HSE06 ΔSCF on r2SCAN+rVV10 geometries run on OH-terminated α-cristobalite SiO2(101) bearing 4.9 single Si–OH groups per square nanometer, O atom (in CH3O3S; bonded to S) of the adsorbed product of the step OH* + MeSO3H → O3SMe* + H2O, coverage 0.61 per nm² (remark: its lab check passed, but had no case like this; the product may have lower forms) finished: O 1s core-electron binding energy (CEBE) from the adsorbate-free substrate's vacuum level on a scale anchored to one measured line = 538.22 eV, O 1s binding energy shift relative to the substrate peak = 0.26 eV
LDA run on tetragonal (P42/nmc) phase of Hf0.5Zr0.5O2 doped with Sb on 6.25% of cation sites, with 1.56% of the O sites vacant for charge compensation, stress-free, one quasi-random Hf15Zr15Sb2O63 cell (remark: not checked against measurements; the tetragonal cell is distorted, and is tetragonal only on average) finished: calculated energy band gap (counting any defect levels) = 2.83 eV
PBEsol run on titanium monoaluminide in P4/mmm, randomly distributed substitutional Al on Ti sites, 2.9 per 100 lattice sites, or 6% of the Ti sites finished: DOS at EF = 0.79 states/(eV atom)
PBEsol on HSE06 geometries run on zinc blende Si0.5Ge0.5, silicon interstitial (Si_i), an ordered alloy, charge +1, spin 1/2, about C1 symmetry (remark: this charge is never the stable one; sensitive to the k-mesh) finished: total germanium spin population = 0.41 electrons, total silicon spin population = 0.59 electrons